First-principles data

PtNi3 in #139 was studied in PBE, where its net moment equals 0.6 μB per atom. Measurements on Ni0.75Pt0.25 (alloy) find a saturation moment per atom of 0.44 μB.